DFT results

When Mo3WC4 (Cm) is calculated with RPA@r²SCAN (remark: doubtful: it includes the strain energy of another functional's geometry), the energy of mixing from WC and MoC in the Cmcm structure is 2.766 meV/atom.